{"formula": "HgCdSTe", "sg": "R3m", "case": "+1.5% biaxial strain in the (10-10) plane, other dimensions held", "xc": "DFT-PBEsol", "remark": "doubtful: the gap is so narrow that the bands may be crossed or inverted", "calculated smallest direct gap [eV]": 0.052}